Computed values

Calculations on MoO2Cl2 adsorbed on amorphous HfO2 slab terminated by 6.7 F per nm² (supercell area 1.19 nm², p_gas = 10 Pa) with transition-state theory on ωB97M-V//r2SCAN+rVV10 (remark: not checked against measurements; includes a rearrangement of the surface; one patch of a glass that a learned potential made; the slab has a lower form) yield a log10 of the equilibrium fractional coverage by the intact molecule, ignoring reactions (250 °C) of -1.6.

Calculations on the reaction Co(CO)3(NO) → Co(CO)2(NO)* + CO* on pristine (100) surface of TiN (1.16 nm² periodic slab model) with rev-vdW-DF2//r2SCAN+rVV10 (remark: r2SCAN+rVV10 missed its lab check on barriers; from a constrained structure, not a true saddle; its electronic state is in doubt) yield a transition-state energy (relative to the separated reactants) of -1.14 eV.